Computed values

baddeleyite-type hafnium dioxide, In(Hf)-Sc(Hf) pair, charge -1, spin 1/2, about C1 symmetry, nucleus: O with 2 Hf at 2.02 to 2.09 Å and 1 In at 2.10 Å, 2.67 Å from the atom with the most spin / HSE (remark: a lower, rearranged state exists) / isotropic ¹⁷O hyperfine coupling a: -6.66 MHz / axial ¹⁷O hyperfine coupling b (A∥ = a + 2b): -5.18 MHz / quadrupole coupling eQVzz/h of ¹⁷O: -2.32 MHz / field-gradient asymmetry η: 0.71 / net spin on the atom (in its Voronoi cell): 0.028 electrons / net s spin on the atom (in its PAW sphere): 0.001 electrons
alpha-aluminium oxide (space group R-3c, no. 167), Ta(Al) defect, charge 0, spin 1, about C3 symmetry, nucleus: O with 3 Al at 1.84 to 2.01 Å and 1 Ta at 2.11 Å, 2.11 Å from the atom with the most spin, mean of 3 alike / HSE / isotropic ¹⁷O hyperfine coupling a: -0.75 MHz / axial ¹⁷O hyperfine coupling b (A∥ = a + 2b): -1.47 MHz / quadrupole coupling eQVzz/h of ¹⁷O: 2.63 MHz / field-gradient asymmetry η: 0.46 / net spin on the atom (in its Voronoi cell): 0.054 electrons / net p spin on the atom (in its PAW sphere): 0.007 electrons
alpha-quartz silicon dioxide (space group P3221, no. 154), Ga(Si)-Li(i) pair, charge +1, spin 1/2, about C1 symmetry, nucleus: O with 2 Si at 1.59 to 1.64 Å, 2.52 Å from the atom with the most spin / PBEsol on HSE06 geometries (remark: HSE06, which gave the structure, may spread the hole too far) / isotropic ¹⁷O hyperfine coupling a: -6.05 MHz / axial ¹⁷O hyperfine coupling b (A∥ = a + 2b): -16.0 MHz / quadrupole coupling eQVzz/h of ¹⁷O: -4.24 MHz / net spin on the atom (in its Voronoi cell): 0.096 electrons
monoclinic ZrO2 (space group P21/c), Sn on Zr's site, charge -1, spin 1/2, about C1 symmetry, nucleus: O with 3 Zr at 2.13 to 2.23 Å and 1 Sn at 2.34 Å, 2.34 Å from the atom with the most spin / HSE (remark: this charge is never the stable one) / isotropic ¹⁷O hyperfine coupling a: -50.2 MHz / axial ¹⁷O hyperfine coupling b (A∥ = a + 2b): -7.16 MHz / quadrupole coupling eQVzz/h of ¹⁷O: -1.02 MHz / field-gradient asymmetry η: 0.36 / net spin on the atom (in its Voronoi cell): 0.061 electrons / net s spin on the atom (in its PAW sphere): 0.006 electrons
ordered Hf0.5Zr0.5O2 (space group Pc, no. 7), Sc(Hf)-Ti(Hf) pair, polar orthorhombic phase, Hf and Zr in alternate (001) planes, charge 0, spin 1/2, about C1 symmetry, nucleus: O with 1 Ti at 1.86 Å, 1 Zr at 2.26 Å and 1 Hf at 2.41 Å, 2.4 Å from the atom with the most spin / DD-PBE0 on HSE06 geometries (remark: a lower, rearranged state exists) / isotropic ¹⁷O hyperfine coupling a: -24.3 MHz / axial ¹⁷O hyperfine coupling b (A∥ = a + 2b): -28.8 MHz / net spin on the atom (in its Voronoi cell): 0.176 electrons